Calculated properties

[r2SCAN on HSE06 geometries] ferroelectric orthorhombic hafnia, complex of a Zr dopant on a Hf site and a Si dopant on a Hf site, charge -1, spin 1/2, about C1 symmetry, nucleus: O with 1 Zr at 2.08 Å and 2 Hf at 2.08 to 2.19 Å, 2.56 Å from the atom with the most spin (remark: the electron may be partly the host's own; in a test radical the isotropic part was over 25% off the all-electron value): isotropic ¹⁷O hyperfine constant A_iso = -27.0 MHz, ¹⁷O dipolar hyperfine coupling T (A∥ = a_iso + 2T) = -3.27 MHz
[hybrid DFT (HSE06)] 4H-SiC [P63mc], Sc on Si's site next to interstitial O, 4H polytype, charge +1, spin 1, on the quasi-cubic site of Si, about C1 symmetry, nucleus: O with 1 C at 1.37 Å, 1 Si at 1.68 Å and 1 Sc at 2.03 Å, part of the defect, 1.37 Å from the atom with the most spin (remark: the ground state is unsure): isotropic ¹⁷O hyperfine constant A_iso = -6.14 MHz, ¹⁷O dipolar hyperfine coupling T (A∥ = a_iso + 2T) = -6.06 MHz, ¹⁷O NQCC = 8.69 MHz, EFG asymmetry (Vxx − Vyy)/Vzz = 0.77, spin density integrated over the atom's Voronoi cell = 0.087 electrons, local s-channel spin population (PAW-sphere projection) = 0.002 electrons